Simulation summary

GGA-PBEsol gives ordered Hf0.5Zr0.5VRe (No. 44) (superlattice period 1 + 1) a formation energy of -0.4 eV atom⁻¹.
PBE+D3(BJ) gives a 2D sheet of niobium(IV) selenide (NbSe2) (double layer, interlayer rotation 180°, Se at the Nb top site) a length of lattice vector a of 3.422 Å, an average nearest-neighbor distance of 2.594 Å, a height difference Δz between the highest and lowest atoms of 9.706 Å and a vertical separation of the two layer centers of 6.334 Å.
r2SCAN meta-GGA predicts that tin antimonide (SnSb) (No. 191) (superlattice period 2 + 2) has a D_calc of 7.082 g/cm^3, an average nearest-neighbor distance of 3.068 Å, a length of lattice vector a of 3.248 Å, a unit cell dimension c of 12.35 Å, an average distance d_avg from Sn to the 8 nearest atoms of 3.206 Å and an average distance d_avg from Sb to the 8 nearest atoms of 3.208 Å. Experimentally, SnSb (phase not stated) has a density of 6.94 g/cm³.
optB86b-vdW predicts that a 2D sheet of HfSTe (bilayer, parallel stacking, Te over Hf) has a N(E) within ~0.2 eV of E_F of 0.217 states/eV per atom.
GGA-PBE gives GaBIn2P4 (No. 115) (superlattice period 2 + 2) (remark: doubtful) an electron effective mass of 0.15 mₑ.
PBE+D3(BJ) predicts that WMoS4 (P-6m2) has a D_calc of 6.513 g/cm^3, an average nearest-neighbor distance of 2.403 Å, a length of lattice vector a of 3.151 Å, a unit cell dimension c of 12.10 Å and an average distance d_avg from S to the 3 nearest atoms of 2.403 Å.
GGA-PBEsol predicts that MoSiC2 (No. 186) has a N(E) within ~0.4 eV of E_F of 0.448 states/eV per atom.
mBJ gives Li3PSe2S2 (No. 42) (superlattice period 1 + 1) (remark: doubtful) a harmonic average of the effective mass of holes over crystal directions of 1.531 mₑ.
GGA-PBEsol predicts that AgAuO (No. 67) has a length of lattice vector a of 6.367 Å, a lattice parameter b of 7.594 Å, a unit cell dimension c of 4.242 Å, a D_calc of 10.39 g/cm^3, an average nearest-neighbor distance of 2.034 Å and an average distance d_avg from Ag to the 2 nearest atoms of 2.106 Å.
r2SCAN+D3(BJ) predicts that ordered Hf0.5Zr0.5Cl4 (No. 2) (superlattice period 2 + 2) has a formation energy of -2.1 eV atom⁻¹.
HSE06 hybrid DFT gives Li2Mg2BiAs (P4mm) (1 + 1 superlattice) a calculated energy band gap of 0.0 eV.
rev-vdW-DF2 gives WMoSe2S2 (P3m1) (4 + 4 superlattice) a D_calc of 7.201 g/cm^3, an average nearest-neighbor distance of 2.476 Å, a length of lattice vector a of 3.234 Å, a unit cell dimension c of 25.56 Å, an average distance d_avg from Se to the 3 nearest atoms of 2.523 Å and an average distance d_avg from S to the 3 nearest atoms of 2.429 Å.
GGA-PBE gives NiAgCu2Al2 (No. 99) (superlattice period 2 + 2) a cell volume per atom of 14 Å³/atom.
LAK predicts that MoWO6 (R-3m) (2 + 2 superlattice) has a formation energy of -2.2 eV atom⁻¹.
GFN1-xTB (tight binding) predicts that InAlP2 (Pmc21) has a cell volume per atom of 24 Å³/atom.
DFT-LDA gives Cu3RhN (Pm-3m) a total magnetic moment per atom of 0.0 μB per atom.
GGA-PBE predicts that Ir2Cu3Ni3 (P2/m) (3 + 3 superlattice) has a D_calc of 12.51 g/cm^3, an average nearest-neighbor distance of 2.533 Å, a length of lattice vector a of 4.547 Å, a lattice parameter b of 7.922 Å, a unit cell dimension c of 8.448 Å and a conventional-cell β of 100.5 deg.
r2SCAN meta-GGA predicts that Ba4BiSb (P4/mmm) (2 + 2 superlattice) has a cell volume per atom of 44 Å³/atom.
PBE+D3(BJ) gives a 2D sheet of tungsten(IV) sulfide (WS2) (2L, θ = 180°, S atop S) a CBM depth below vacuum of 3.8 eV.
GGA-PBE predicts that TaTiCo4Al2 (No. 123) (superlattice period 2 + 2) (remark: doubtful) has a largest atomic spin magnetic moment of 0.481 μ_B.
revPBE+D3(BJ) predicts that a 2D sheet of B2S2Te has a N(E) within ~0.2 eV of E_F of 0.325 states/eV per atom.
GGA-PBEsol predicts that cubic SrTiO3 (Pm-3m) (remark: doubtful) has a harmonic average of the effective mass of holes over crystal directions of 1.125 mₑ.
GGA-PBEsol gives In2Ga4AsPSb4 (No. 156) (superlattice period 1 + 1) a D_calc of 5.449 g/cm^3, an average nearest-neighbor distance of 2.556 Å, a length of lattice vector a of 4.295 Å, a unit cell dimension c of 21.01 Å, an average distance d_avg from As to the 4 nearest atoms of 2.589 Å and an average distance d_avg from P to the 4 nearest atoms of 2.539 Å.
GGA-PBEsol predicts that tetragonal PbTiO3 (P4mm) has a calculated energy band gap of 1.9 eV.